DFT results

Compound	Symmetry	System	Theory	Result	experiment
zinc-blende GaN	-	(110) face, 4.8 Å slab	PBE0@PBE	ionization energy 6.8 eV	GaN (P63mc): ionisation energy 7.5 eV (p-type; sum of electron affinity and band gap)
Sn7Si	P-43m	-	DFT (LDA)	calculated energy separation between the highest filled and lowest empty states 0.000 eV	-